r2SCAN meta-GGA gives La2Co4Ge3P (P4mm) a bulk modulus of 110 GPa.
r2SCAN+rVV10 predicts that Cs2CaCe2Se6 (C2/m) has a bulk modulus of 28 GPa.